DFT results

SrSc2TiO6 [#155] (cell parameters taken from BaSc2TiO6) was studied in r2SCAN, where its mean electron effective mass equals 1.20 m_e.
Within PBEsol, W2CrO9 [#65] (remark: doubtful: it includes the strain energy of another functional's geometry) is found to have a formation energy of -1.85 eV/atom.
Within PET-OMAD-S (machine-learned potential), TiSiC2 [#156] is found to have a volume of 11.6 Å³/atom.
Within rigid-ion Morse (force field), Sr2TiSnO6 [#225] (uniaxial strain ∥ [110]: +2%) is found to have a volume of 12.9 Å³/atom.
Within PBEsol, Cs2Pb2ClBr5 [#42] is found to have a longest distance from Br to its first shell of neighbours of 2.976 Å.
Cd3HgS3Se [#156] (applied [1-100]–[11-20] shear of +3.6%) was studied in HSE06, where its theoretical band gap equals 0.62 eV.
Within SCAN, SrSnTi2O6 [Amm2] is found to have a theoretical band gap of 2.09 eV.
MnCoPb [#216] was studied in PBE, where its net magnetic moment equals 1.16 μB/atom.